Compound	Space group	Case	Method	Result
Pr3SbTe2	Immm, #71	wavelength: 633, thickness: 10	PBEsol, from the optical spectrum	Drude plasma energy ħω_p 4.69 eV
Sr6Bi3O	Cmc21	-	r2SCAN+rVV10	atomic volume 39 Å³ per atom